Relaxed structures from a DFT study of a neutral N atom on Si's site in H-covered Si(111)

They can include metastable forms and reference structures, such as a clean host or a free molecule. Learned potentials proposed many of the starting structures, and made any amorphous part.

A slab (H17NSi107), relaxed in r2SCAN+rVV10 with the first 27 atoms held:
125
Lattice="11.5311 0 0 -5.7655 9.9862 0 0 0 32.5" pbc="T T F"
H 0 2.219 6
H 3.844 2.219 6
H 7.687 2.219 6
H -1.922 5.548 6
H 1.922 5.548 6
H 5.766 5.548 6
H -3.844 8.877 6
H 0 8.877 6
H 3.844 8.877 6
Si 0 2.219 7.49
Si 3.844 2.219 7.49
Si 7.687 2.219 7.49
Si -1.922 5.548 7.49
Si 1.922 5.548 7.49
Si 5.766 5.548 7.49
Si -3.844 8.877 7.49
Si 0 8.877 7.49
Si 3.844 8.877 7.49
Si 1.922 1.11 8.275
Si 5.766 1.11 8.275
Si 9.609 1.11 8.275
Si 0 4.438 8.275
Si 3.844 4.438 8.275
Si 7.687 4.438 8.275
Si -1.922 7.767 8.275
Si 1.922 7.767 8.275
Si 5.766 7.767 8.275
Si 1.922 1.109 10.622
Si 5.765 1.109 10.627
Si 9.61 1.109 10.626
Si 0 4.438 10.624
Si 3.845 4.438 10.624
Si 7.688 4.439 10.627
Si -1.922 7.767 10.622
Si 1.922 7.767 10.624
Si 5.766 7.767 10.622
Si 7.688 -0.001 11.413
Si -1.921 3.328 11.413
Si 1.923 3.327 11.407
Si 5.767 3.328 11.413
Si -3.843 6.66 11.41
Si 0 6.657 11.407
Si 3.845 6.657 11.407
Si -5.762 9.984 11.41
Si -1.923 9.984 11.41
Si -1.92 3.328 13.768
Si 1.923 3.326 13.759
Si 5.767 3.328 13.768
Si -3.842 6.662 13.763
Si 0 6.657 13.759
Si 3.847 6.657 13.759
Si -5.759 9.982 13.763
Si -1.925 9.982 13.763
Si 1.923 9.984 13.768
Si 0.005 2.213 14.546
Si 3.843 2.213 14.546
Si 1.924 5.547 14.536
Si -1.923 5.551 14.546
Si 5.77 5.551 14.546
Si -0.003 8.875 14.546
Si 3.851 8.875 14.546
Si 7.69 2.218 14.553
Si -3.842 8.875 14.572
Si 0.006 2.21 16.899
Si 3.843 2.21 16.899
Si 7.69 2.217 16.908
Si 1.925 5.546 16.885
Si -1.924 5.553 16.899
Si 5.773 5.553 16.899
Si -3.841 8.875 16.939
Si -0.005 8.876 16.899
Si 3.854 8.876 16.899
Si 1.925 1.114 17.719
Si 5.766 1.106 17.687
Si 9.615 1.106 17.687
Si -0.001 4.434 17.656
Si 3.851 4.434 17.656
Si 7.69 4.439 17.687
Si -1.913 7.762 17.719
Si 1.925 7.77 17.655
Si 5.763 7.762 17.719
Si 5.767 1.107 20.04
Si 9.615 1.106 20.04
Si 0.002 4.435 19.996
Si 3.848 4.436 19.997
Si 7.691 4.438 20.04
Si 1.926 7.767 19.996
Si 1.926 1.115 20.087
Si -1.911 7.761 20.087
Si 5.762 7.761 20.087
Si -1.913 3.329 20.813
Si 5.764 3.329 20.814
Si 1.926 3.364 20.814
Si 0.038 6.636 20.814
Si 3.815 6.637 20.814
Si 1.926 9.978 20.813
Si -0.001 0 20.858
Si 3.854 0 20.858
Si -3.839 6.649 20.858
Si 1.926 3.708 23.146
Si 0.337 6.463 23.145
Si 3.518 6.464 23.146
Si 3.858 0.002 23.212
Si 7.692 0.002 23.165
Si 11.527 0.002 23.213
Si 5.773 3.324 23.167
Si 9.61 3.323 23.165
Si 7.693 6.644 23.212
N 1.928 5.544 23.423
Si 7.692 2.217 23.935
Si 0.059 2.337 23.922
Si 3.794 2.335 23.922
Si -1.783 5.531 23.921
Si 5.641 5.533 23.922
Si 0.084 8.765 23.921
Si 3.771 8.766 23.922
Si -3.838 8.873 23.952
H 7.693 2.216 25.43
H 0.038 2.349 25.418
H 3.815 2.346 25.418
H -1.784 5.507 25.417
H 5.641 5.509 25.418
H 0.105 8.777 25.417
H 3.75 8.779 25.419
H -3.837 8.873 25.448

A slab (H18NSi107), relaxed in r2SCAN+rVV10 with the first 27 atoms held:
126
Lattice="11.5311 0 0 -5.7655 9.9862 0 0 0 32.5" pbc="T T F"
H 0 2.219 6
H 3.844 2.219 6
H 7.687 2.219 6
H -1.922 5.548 6
H 1.922 5.548 6
H 5.766 5.548 6
H -3.844 8.877 6
H 0 8.877 6
H 3.844 8.877 6
Si 0 2.219 7.49
Si 3.844 2.219 7.49
Si 7.687 2.219 7.49
Si -1.922 5.548 7.49
Si 1.922 5.548 7.49
Si 5.766 5.548 7.49
Si -3.844 8.877 7.49
Si 0 8.877 7.49
Si 3.844 8.877 7.49
Si 1.922 1.11 8.275
Si 5.766 1.11 8.275
Si 9.609 1.11 8.275
Si 0 4.438 8.275
Si 3.844 4.438 8.275
Si 7.687 4.438 8.275
Si -1.922 7.767 8.275
Si 1.922 7.767 8.275
Si 5.766 7.767 8.275
Si 1.922 1.109 10.623
Si 5.766 1.109 10.626
Si 9.61 1.109 10.626
Si 0 4.438 10.624
Si 3.845 4.438 10.624
Si 7.688 4.438 10.626
Si -1.922 7.767 10.623
Si 1.922 7.767 10.624
Si 5.766 7.767 10.623
Si 7.689 -0.001 11.412
Si -1.921 3.328 11.413
Si 1.923 3.328 11.408
Si 5.767 3.328 11.412
Si -3.843 6.659 11.41
Si 0 6.657 11.408
Si 3.845 6.657 11.408
Si -5.762 9.984 11.41
Si -1.923 9.985 11.41
Si -1.919 3.327 13.767
Si 1.924 3.326 13.76
Si 5.767 3.328 13.767
Si -3.842 6.66 13.763
Si 0 6.657 13.761
Si 3.847 6.657 13.76
Si -5.758 9.982 13.763
Si -1.924 9.984 13.763
Si 1.924 9.985 13.767
Si 0.005 2.213 14.546
Si 3.844 2.215 14.547
Si -1.922 5.55 14.546
Si 1.924 5.547 14.539
Si 5.769 5.549 14.547
Si -0.002 8.876 14.546
Si 3.851 8.876 14.546
Si 7.69 2.218 14.552
Si -3.839 8.874 14.565
Si 0.006 2.209 16.898
Si 3.844 2.213 16.9
Si 7.691 2.217 16.907
Si 1.924 5.546 16.89
Si -1.924 5.551 16.899
Si 5.771 5.55 16.901
Si -3.839 8.874 16.929
Si -0.004 8.877 16.899
Si 3.856 8.876 16.899
Si 1.926 1.111 17.712
Si 5.767 1.108 17.689
Si 9.615 1.106 17.689
Si -0.001 4.433 17.658
Si 3.849 4.435 17.665
Si 7.69 4.438 17.689
Si -1.912 7.761 17.713
Si 1.926 7.771 17.657
Si 5.766 7.762 17.712
Si 5.768 1.108 20.044
Si 9.617 1.106 20.043
Si -0.003 4.429 20
Si 3.848 4.436 20.009
Si 7.69 4.437 20.044
Si 1.929 7.774 20
Si 1.927 1.111 20.078
Si -1.91 7.76 20.079
Si 5.767 7.762 20.078
Si -1.918 3.325 20.823
Si 5.765 3.329 20.825
Si 1.922 3.356 20.811
Si 0.041 6.634 20.8
Si 3.82 6.644 20.811
Si 1.927 9.984 20.822
Si -3.836 6.649 20.855
Si -5.764 9.985 20.855
Si -1.911 9.984 20.855
Si 1.898 3.552 23.146
Si 0.224 6.529 23.133
Si 3.637 6.566 23.146
Si 7.696 0.003 23.175
Si 5.756 3.334 23.179
Si 9.611 3.32 23.176
Si -3.83 6.648 23.206
Si -5.763 9.984 23.206
Si -1.907 9.979 23.206
N 1.915 5.554 23.537
Si 7.682 2.222 23.94
Si 0.047 2.288 23.92
Si 3.787 2.296 23.916
Si -1.809 5.54 23.915
Si 5.67 5.558 23.916
Si 0.063 8.783 23.915
Si 3.807 8.802 23.92
Si -3.835 8.871 23.956
H 1.924 5.548 24.565
H 7.688 2.218 25.436
H 0.056 2.302 25.417
H 3.783 2.306 25.413
H -1.788 5.544 25.412
H 5.659 5.557 25.413
H 0.071 8.764 25.412
H 3.798 8.787 25.417
H -3.832 8.87 25.453

A slab (H18NSi107), relaxed in r2SCAN+rVV10 with the first 27 atoms held:
126
Lattice="11.5311 0 0 -5.7655 9.9862 0 0 0 32.5" pbc="T T F"
H 0 2.219 6
H 3.844 2.219 6
H 7.687 2.219 6
H -1.922 5.548 6
H 1.922 5.548 6
H 5.766 5.548 6
H -3.844 8.877 6
H 0 8.877 6
H 3.844 8.877 6
Si 0 2.219 7.49
Si 3.844 2.219 7.49
Si 7.687 2.219 7.49
Si -1.922 5.548 7.49
Si 1.922 5.548 7.49
Si 5.766 5.548 7.49
Si -3.844 8.877 7.49
Si 0 8.877 7.49
Si 3.844 8.877 7.49
Si 1.922 1.11 8.275
Si 5.766 1.11 8.275
Si 9.609 1.11 8.275
Si 0 4.438 8.275
Si 3.844 4.438 8.275
Si 7.687 4.438 8.275
Si -1.922 7.767 8.275
Si 1.922 7.767 8.275
Si 5.766 7.767 8.275
Si 1.923 1.108 10.622
Si 5.765 1.11 10.624
Si 9.611 1.109 10.624
Si 0 4.438 10.622
Si 3.845 4.438 10.622
Si 7.688 4.442 10.627
Si -1.925 7.765 10.627
Si 1.923 7.766 10.624
Si 5.772 7.763 10.627
Si 7.689 -0.001 11.404
Si -1.922 3.33 11.407
Si 1.923 3.328 11.402
Si 5.767 3.329 11.408
Si -3.841 6.656 11.438
Si -0.001 6.657 11.407
Si 3.848 6.656 11.407
Si -5.762 9.983 11.407
Si -1.922 9.985 11.408
Si 3.844 -0.001 13.761
Si -1.921 3.329 13.759
Si 1.924 3.328 13.752
Si 5.766 3.329 13.761
Si -3.84 6.655 13.809
Si 0 6.657 13.759
Si 3.849 6.656 13.758
Si -5.761 9.982 13.758
Si 1.924 9.985 13.755
Si 0.002 2.217 14.531
Si 3.844 2.219 14.537
Si 7.689 2.217 14.54
Si 1.925 5.547 14.53
Si 0.003 8.876 14.539
Si 3.846 8.875 14.539
Si -1.902 5.537 14.573
Si 5.755 5.537 14.573
Si -3.84 8.891 14.573
Si 0.004 2.214 16.878
Si 3.84 2.221 16.887
Si 7.689 2.215 16.89
Si -1.892 5.531 16.938
Si 1.928 5.547 16.878
Si 5.746 5.532 16.938
Si -3.84 8.901 16.937
Si 0.004 8.877 16.89
Si 3.847 8.875 16.889
Si 5.764 1.111 17.673
Si 9.613 1.108 17.672
Si 1.921 1.155 17.727
Si 0.056 4.406 17.716
Si 3.802 4.416 17.728
Si 7.693 4.434 17.673
Si -1.916 7.764 17.673
Si 1.926 7.765 17.672
Si 5.769 7.765 17.674
Si 5.758 1.114 20.024
Si 9.612 1.102 20.023
Si 7.7 4.437 20.009
Si -1.914 7.756 20.009
Si 1.93 7.769 20.023
Si 5.774 7.761 20.011
Si 1.897 1.351 20.089
Si 0.24 4.302 20.075
Si 3.617 4.337 20.091
N 1.919 3.337 20.658
Si 0.034 0.038 20.784
Si 3.803 0.046 20.78
Si 7.684 0.003 20.802
Si -1.843 3.326 20.782
Si 5.703 3.342 20.781
Si 0.042 6.592 20.782
Si 3.827 6.608 20.784
Si -3.836 6.652 20.797
Si 1.932 3.325 22.542
Si -1.912 3.327 23.123
Si 5.774 3.331 23.123
Si 0.007 6.651 23.124
Si 3.854 6.657 23.126
Si -5.76 9.979 23.125
Si -1.919 9.979 23.122
Si -3.835 6.653 23.15
Si 1.927 9.984 23.15
Si 0.115 2.273 23.642
Si 3.75 2.274 23.643
Si 1.933 5.424 23.644
Si 7.696 2.217 23.898
Si -1.906 5.54 23.897
Si 5.767 5.543 23.899
Si -3.838 8.878 23.898
Si 0.006 8.872 23.899
Si 3.849 8.875 23.904
H 0.47 2.477 25.08
H 3.39 2.481 25.08
H 1.933 5.015 25.083
H 7.697 2.238 25.394
H -1.892 5.531 25.393
H 5.758 5.535 25.394
H -3.836 8.89 25.394
H -0.011 8.861 25.394
H 3.86 8.868 25.399
